First-principles data

Compound; Symmetry; System; Method; Remark; Result
ZnSiO3 (zinc metasilicate); No. 160; (11-20) face, 11.0 Å slab; r2SCAN; -; "mean distance to the nearest neighbour 1.748 Å; distance between the film's outermost nuclei 10.56 Å; shortest distance between two atoms 1.595 Å"
MnPd4; No. 87; (110) face, 4.3 Å slab; r2SCAN; not the ground state; "mean distance to the nearest neighbour 2.651 Å; distance between the film's outermost nuclei 3.116 Å; shortest distance between two atoms 2.649 Å"
Co2Pt2Ni5; No. 12; (100) face, 10.2 Å slab; r2SCAN; -; "mean distance to the nearest neighbour 2.440 Å; distance between the film's outermost nuclei 9.505 Å; shortest distance between two atoms 2.371 Å"
SrTl2O2; No. 166; nanosheet, 2L; HSE06+D3; -; "mean distance to the nearest neighbour 2.546 Å; height between the outermost atoms 15.22 Å; mean spacing of the layers 9.284 Å"
Ti6In2N; No. 164; (10-10) face, 15.3 Å slab; r2SCAN; -; "mean distance to the nearest neighbour 2.262 Å; distance between the film's outermost nuclei 13.82 Å; shortest distance between two atoms 2.012 Å"
MoIr; No. 123; (110) face, 9.7 Å slab; r2SCAN; -; "mean distance to the nearest neighbour 2.673 Å; distance between the film's outermost nuclei 7.585 Å; shortest distance between two atoms 2.643 Å"
MgV2Ir3; No. 123; (110) face, 9.9 Å slab; r2SCAN; -; "mean distance to the nearest neighbour 2.548 Å; distance between the film's outermost nuclei 8.800 Å; shortest distance between two atoms 2.427 Å"
LaIrGe; No. 198; (001) face, 12.9 Å slab; r2SCAN; -; "mean distance to the nearest neighbour 2.570 Å; distance between the film's outermost nuclei 11.64 Å; shortest distance between two atoms 2.359 Å"
V4Cr2Mn3; No. 164; (10-11) face, 12.6 Å slab; r2SCAN; -; "mean distance to the nearest neighbour 2.359 Å; distance between the film's outermost nuclei 11.76 Å; shortest distance between two atoms 2.207 Å"
ScIrGa2; No. 63; (110) face, 7.7 Å slab; r2SCAN; -; "mean distance to the nearest neighbour 2.522 Å; distance between the film's outermost nuclei 6.374 Å; shortest distance between two atoms 2.482 Å"
HfS2 (hafnium(IV) sulfide); No. 227; (001) face, 10.2 Å slab; HSE06; -; "mean distance to the nearest neighbour 2.475 Å; distance between the film's outermost nuclei 8.151 Å; shortest distance between two atoms 2.428 Å"
MgTi2C; No. 160; (11-20) face, 7.7 Å slab; r2SCAN; -; "mean distance to the nearest neighbour 2.282 Å; distance between the film's outermost nuclei 6.070 Å; shortest distance between two atoms 1.965 Å"
Ag2Cu3; R-3m; (10-11) surface, 9.4 Å film; r2SCAN; -; "mean distance to the nearest neighbour 2.525 Å; distance between the film's outermost nuclei 8.375 Å; shortest distance between two atoms 2.426 Å"
MoNiB2; -; (001)-oriented slab, roughly 13 angstroms thick, using the ordered phase's crystallographic axes, outermost nickel atoms replaced by iridium; PBEsol; -; "mean distance to the nearest neighbour 1.978 Å; height between the outermost atoms 12.74 Å; distance from a replaced site to the nearest atom of the rest of the film 2.095 Å"
Cd2GeSe4; No. 121; (101) face, 10.5 Å slab; HSE06; -; "mean distance to the nearest neighbour 2.423 Å; distance between the film's outermost nuclei 9.309 Å; shortest distance between two atoms 2.309 Å"
TaMo4S10; Cm; sheet, 1 layer; r2SCAN+D3(BJ); -; "mean distance to the nearest neighbour 2.406 Å; height between the outermost atoms 3.115 Å; lattice constant a 3.215 Å; lattice constant b 27.83 Å"